First-principles data

Within TASK, Ge2BiSbTe6 in Cm is found to have a mean density of states in a window of roughly ±0.4 eV centred on EF of 0.298 states/eV per atom.

cubic dititanium carbide was studied in DFT (LDA), where its mean density of states in a window of roughly ±0.4 eV centred on EF equals 0.537 states/eV per atom.

Within HSE12, La incorporated on the Ti sublattice (site 3 of 3) in Ba2Ti6O13 in C2/m (1 in 12) is found to have a mean density of states in a window of roughly ±0.4 eV centred on EF of 0.061 states/eV per atom.

YCoIn5 in P4/mmm was studied in v2-sregTM, where its mean density of states in a window of roughly ±0.4 eV centred on EF equals 0.412 states/eV per atom.

The neutral N interstitial in Ti5Ru4Cu in P4/m (30-atom cell) was studied in DFT-r2SCAN, where its mean density of states in a window of roughly ±0.4 eV centred on EF equals 0.517 states/eV per atom.

As incorporated on the Ge sublattice in Co4Ga3Ge in R3 (1 in 4) was studied in r²SCAN+rVV10, where its mean density of states in a window of roughly ±0.4 eV centred on EF equals 0.608 states/eV per atom, its spin polarization near EF equals -52.27 %, its total magnetization of the cell equals 12.01 μ_B and its maximum atom-resolved spin moment equals 1.003 μ_B.

Within r²SCAN+SOC, Nb incorporated on the Zr sublattice (next to 3 Ir and 4 P) in Zr2IrP in P-1 (1 in 16) is found to have a mean density of states in a window of roughly ±0.4 eV centred on EF of 0.600 states/eV per atom.

WMo5N3 in P3m1 was studied in OFR2, where its mean density of states in a window of roughly ±0.4 eV centred on EF equals 0.578 states/eV per atom.

Within r²SCAN+D3(BJ), Sc incorporated on the Zr sublattice (next to 6 S) in Zr3S3Se2Te in P3m1 (1 in 12) is found to have a mean density of states in a window of roughly ±0.4 eV centred on EF of 0.190 states/eV per atom.

A neutral Rh vacancy defect in YRhPtSi2 in I-4m2 (25-atom cell) was studied in DFT-PBEsol, where its mean density of states in a window of roughly ±0.4 eV centred on EF equals 0.453 states/eV per atom.

Within DFT-HSE06, La4Fe2AlGaC2 in I4/mmm is found to have a mean density of states in a window of roughly ±0.4 eV centred on EF of 0.556 states/eV per atom, a spin polarization near EF of 15.25 % and a maximum atom-resolved spin moment of 2.858 μ_B.

Te incorporated on the Sb sublattice in Ga4N2AsSb in P-4m2 (1 in 4) was studied in DFT-PBEsol (remark: doubtful), where its mean density of states in a window of roughly ±0.4 eV centred on EF equals 0.202 states/eV per atom.

Within r²SCAN+SOC, Ca substituting for Rh in Ti2Rh in I4/mmm (1 in 9) is found to have a mean density of states in a window of roughly ±0.4 eV centred on EF of 0.732 states/eV per atom.

Within r²SCAN+SOC, a neutral Zr vacancy defect (site 4 of 4) in HfZr4Nb2N7 in Cm (42-atom cell) is found to have a mean density of states in a window of roughly ±0.4 eV centred on EF of 0.321 states/eV per atom.

Ti3NSe in Cmcm was studied in MS-PBEl, where its mean density of states in a window of roughly ±0.4 eV centred on EF equals 0.589 states/eV per atom.

Within DFT-r2SCAN, a neutral Y-on-Al antisite (14-fold site) in LaY4Al5 in P4/mmm (40-atom cell) is found to have a mean density of states in a window of roughly ±0.4 eV centred on EF of 0.556 states/eV per atom.

Within DFT-r2SCAN, Ag5AuSn2 in Amm2 (remark: doubtful) is found to have a mean density of states in a window of roughly ±0.4 eV centred on EF of 0.296 states/eV per atom.

Within TASK, In2CuMnS4 in I-42m is found to have a mean density of states in a window of roughly ±0.4 eV centred on EF of 0.277 states/eV per atom, a spin polarization near EF of -65.36 % and a maximum atom-resolved spin moment of 4.249 μ_B.

A neutral La-on-Pd antisite (site 3 of 3) in Ca3La3Pd4 in C2 (30-atom cell) was studied in optB88-vdW, where its mean density of states in a window of roughly ±0.4 eV centred on EF equals 0.823 states/eV per atom.

Within HISS, Sc4Pt2AgCu in R-3m is found to have a mean density of states in a window of roughly ±0.4 eV centred on EF of 0.466 states/eV per atom.

Within DFT-PBEsol, Si substituting for Fe in L12 Fe3Pt in Pm-3m (1 in 24) is found to have a mean density of states in a window of roughly ±0.4 eV centred on EF of 1.180 states/eV per atom, a spin polarization near EF of -23.74 % and a maximum atom-resolved spin moment of 2.595 μ_B.

Within BEEF-vdW, Ta3Ag in Pm-3n is found to have a mean density of states in a window of roughly ±0.4 eV centred on EF of 1.163 states/eV per atom.

Y8FeGa2 in C2/m was studied in HSE03, where its mean density of states in a window of roughly ±0.4 eV centred on EF equals 0.724 states/eV per atom.

Within DFT-HSE06, Pb incorporated on the Ti sublattice in hexagonal titanium diboride (5.56% Pb) is found to have a mean density of states in a window of roughly ±0.4 eV centred on EF of 0.136 states/eV per atom.

Y3Si2 in P4/mbm was studied in DFT-HSE06, where its mean density of states in a window of roughly ±0.4 eV centred on EF equals 0.625 states/eV per atom.

Within HISS, Ga incorporated on the Al sublattice in L21 TiCu2Al (1 in 8) is found to have a mean density of states in a window of roughly ±0.4 eV centred on EF of 0.314 states/eV per atom.

Pt incorporated on the Ta sublattice in tantalum disulfide in R-3m (25% Pt) was studied in rVV10, where its mean density of states in a window of roughly ±0.4 eV centred on EF equals 0.413 states/eV per atom.

Within r²SCAN+D3(BJ), Bi substituting for Se (site 9 of 9) in Ta4MoSSe9 in Cm (1 in 27) is found to have a mean density of states in a window of roughly ±0.4 eV centred on EF of 0.634 states/eV per atom.

Within DFT-PBEsol, CoCuAl2 in Cmme is found to have a mean density of states in a window of roughly ±0.4 eV centred on EF of 0.163 states/eV per atom.

Au substituting for Co in Co2ZrSi2 in I4/mmm (1 in 10) was studied in AM05, where its mean density of states in a window of roughly ±0.4 eV centred on EF equals 0.621 states/eV per atom.

Within v2-sregTM, Au2Ag3Zn6 in C2/m (remark: doubtful) is found to have a mean density of states in a window of roughly ±0.4 eV centred on EF of 0.301 states/eV per atom.

Within DFT-r2SCAN, Nb9AlB17 in C2/m (far pair) is found to have a mean density of states in a window of roughly ±0.4 eV centred on EF of 0.333 states/eV per atom and a pair interaction energy (negative = attractive) of -0.421 eV.